cadmium(II) telluride (F4̄3m), in tension along [110], other stresses relaxed
functional: DFT (r2SCAN)
stiffness of the softest long-wavelength acoustic wave (at 20% tensile strain): 1.3 GPa

aluminium nitride (P6₃mc), wurtzite structure, under a constant hydrostatic pressure of 8 GPa, in shear on (0001) along [1-100], other stresses relaxed, stress and strain counted from the hydrostatic state
functional: DFT (r2SCAN)
stiffness of the softest long-wavelength acoustic wave (at 24.5% shear strain): 17.6 GPa

trisilicon tetranitride (P6₃/m), β-Si3N4-type structure, in biaxial tension in (11-20), equal strains in the plane, free along its normal
functional: DFT (r2SCAN)
remark: past the first instability in r2SCAN
stiffness of the softest long-wavelength acoustic wave (at 18% biaxial strain): -193.0 GPa

wolfram (Im3̄m), in shear on (110) along [001], other stresses relaxed
functional: DFT (r2SCAN)
stiffness of the softest long-wavelength acoustic wave (at 28% shear strain): 23.0 GPa

elemental ruthenium (P6₃/mmc), under a constant hydrostatic pressure of 4 GPa, in tension along [0001], other stresses relaxed, stress and strain counted from the hydrostatic state
functional: DFT (r2SCAN)
stiffness of the softest long-wavelength acoustic wave (at 5% tensile strain): 150.5 GPa
stiffness of the softest long-wavelength acoustic wave (at 7.5% tensile strain): 126.0 GPa

metallic rhodium (Fm3̄m), in tension along [111], other stresses relaxed
functional: DFT (r2SCAN)
remark: run without spin, though a magnetic state lies lower at the highest stress; past the first instability in r2SCAN
stiffness of the softest long-wavelength acoustic wave (at 10% tensile strain): 48.4 GPa
stiffness of the softest long-wavelength acoustic wave (at 17.5% tensile strain): 2.6 GPa

copper (Fm3̄m), in shear on (001) along [110], other stresses relaxed
functional: DFT (r2SCAN)
stiffness of the softest long-wavelength acoustic wave (at 10.5% shear strain): 6.9 GPa
stiffness of the softest long-wavelength acoustic wave (at 14% shear strain): -1.5 GPa

molybdenum (Im3̄m), in uniaxial strain normal to (111), lateral lattice held
functional: DFT (r2SCAN)
remark: past the first instability in r2SCAN
stiffness of the softest long-wavelength acoustic wave (at 15% tensile strain): 38.2 GPa
stiffness of the softest long-wavelength acoustic wave (at 18% tensile strain): 40.1 GPa
stiffness of the softest long-wavelength acoustic wave (at 27% tensile strain): 27.4 GPa

lithium metaniobate (R3c), LiNbO3-type structure, in tension along [10-11], other stresses relaxed
functional: DFT (r2SCAN)
remark: the structure may change to another form before the highest stress; past the first instability in r2SCAN
stiffness of the softest long-wavelength acoustic wave (at 10% tensile strain): -10.3 GPa
stiffness of the softest long-wavelength acoustic wave (at 17.5% tensile strain): -19.1 GPa

gallium monoarsenide (F4̄3m), in shear on (001) along [100], other stresses relaxed
functional: DFT (r2SCAN)
stiffness of the softest long-wavelength acoustic wave (at 28% shear strain): 8.0 GPa

platinum (Fm3̄m), in tension along [110], other stresses relaxed
functional: DFT (r2SCAN)
remark: a lower, probably false magnetic state was set aside
stiffness of the softest long-wavelength acoustic wave (at 2.5% tensile strain): 7.9 GPa

germanium (Fd3̄m), in uniaxial strain normal to (111), lateral lattice held
functional: DFT (r2SCAN)
stiffness of the softest long-wavelength acoustic wave (at 15% tensile strain): 19.6 GPa

calcium difluoride (Fm3̄m), fluorite-type structure, in tension along [110], other stresses relaxed
functional: DFT (r2SCAN)
stiffness of the softest long-wavelength acoustic wave (at 7.5% tensile strain): 20.3 GPa
stiffness of the softest long-wavelength acoustic wave (at 10% tensile strain): 14.0 GPa

titanium(III) nitride (Fm3̄m), in tension along [210], other stresses relaxed
functional: DFT (r2SCAN)
stiffness of the softest long-wavelength acoustic wave (at 7.5% tensile strain): 129.1 GPa
stiffness of the softest long-wavelength acoustic wave (at 10% tensile strain): 88.6 GPa

LiTaO3 (R3c), LiNbO3-type structure, in compression along [2-1-10], other stresses relaxed
functional: DFT (r2SCAN)
stiffness of the softest long-wavelength acoustic wave (at 14% compressive strain): 16.3 GPa

aluminium (Fm3̄m), under a constant hydrostatic tension of 2 GPa, in tension along [100], other stresses relaxed, stress and strain counted from the hydrostatic state
functional: DFT (r2SCAN)
stiffness of the softest long-wavelength acoustic wave (at 15% tensile strain): 11.8 GPa
stiffness of the softest long-wavelength acoustic wave (at 17.5% tensile strain): 6.7 GPa